Simulation summary

* AgSn$_2$Sb$_3$ (space group #9): PBEsol density of states N(E) averaged over approximately E$_F$ ± 0.4 eV 0.179 states/eV per atom